Computed values

Measurements on Si3N4 (phase not stated) find a mean surface energy of 1.8 J/m² (clean powder surface). Within r²SCAN, alpha-Si₃N₄(101̄1) (remark: may be polar) is found to have a surface energy σ of 3.0 J/m2.
Within r²SCAN, the (001) surface of BaIn2As2 (P2/m) is found to have a surface energy σ of 0.4 J/m2.
The (110) surface of Cu2ZnGeTe4 (Pmn21) was studied in r²SCAN, where its surface energy σ equals 0.2 J/m2.
Within r²SCAN, Nb₄AlC₃ MAX phase(101̄1) is found to have a surface energy σ of 2.4 J/m2.
tetragonal In₈Se(301) (I4/mmm, no. 139) was studied in r²SCAN+rVV10, where its surface energy σ equals 0.3 J/m2.
rhombohedral Sc₈C₃N(011̄5) (R3̄m, no. 166) was studied in r²SCAN, where its surface energy σ equals 1.4 J/m2.
Within r²SCAN, hexagonal PrAuIn(202̄1) (P6̄2m, no. 189) is found to have a surface energy σ of 1.1 J/m2.
rhombohedral Ca₃SnSe₄(011̄5) (R3̄m, no. 166) was studied in r²SCAN, where its surface energy σ equals 0.4 J/m2.
The (110) surface of TeI3Cl (Pmn21) was studied in r²SCAN+rVV10, where its surface energy σ equals 0.1 J/m2.
tetragonal Sr₂CuCoN₂(001) (P4₂/mnm, no. 136) was studied in r²SCAN, where its surface energy σ equals 1.2 J/m2.
orthorhombic SbSe₂(112) (Cmc2₁, no. 36) was studied in r²SCAN+rVV10, where its surface energy σ equals 0.4 J/m2.
Within r²SCAN, monoclinic NbSbO₅(001) (C2/c, no. 15) is found to have a surface energy σ of 1.0 J/m2.
Within r²SCAN+rVV10, orthorhombic Sc₁₁Rh₄In₉(130) (Cmmm, no. 65) is found to have a surface energy σ of 1.6 J/m2.
Within r²SCAN, orthorhombic Mn₃Fe₁₃(011) (Amm2, no. 38) is found to have a surface energy σ of 2.3 J/m2.
Within r²SCAN, tetragonal AgBTe₂(110) (I4̄2d, no. 122) is found to have a surface energy σ of 0.2 J/m2.
Within r²SCAN+D4, the (10-17) surface of Ac2Ga2Te (R-3m) is found to have a surface energy σ of 1.1 J/m2.
Within r²SCAN, tetragonal VAl(100) (P4/mmm, no. 123) is found to have a surface energy σ of 1.9 J/m2.
tetragonal VZn(101) (P4/mmm, no. 123) was studied in r²SCAN, where its surface energy σ equals 2.0 J/m2.
Within r²SCAN, rhombohedral LiGe₃SbTe₅(112̄0) (R3m, no. 160) is found to have a surface energy σ of 0.3 J/m2.
Within r²SCAN, rhombohedral Na₂Sr₂Cd₁₅(101̄4) (R3̄m, no. 166) is found to have a surface energy σ of 0.6 J/m2.
Within r²SCAN, monoclinic Cs₂PaF₇(201̄) (C2/c, no. 15) is found to have a surface energy σ of 0.2 J/m2.
Within r²SCAN+rVV10, orthorhombic NaAuIn₂(170) (Cmcm, no. 63) is found to have a surface energy σ of 0.7 J/m2.
orthorhombic Sc₂Cu₅Ga₃(001) (Cmc2₁, no. 36) was studied in r²SCAN, where its surface energy σ equals 1.4 J/m2.
Within r²SCAN, orthorhombic TiTa₆W₅(001) (Amm2, no. 38) is found to have a surface energy σ of 2.9 J/m2.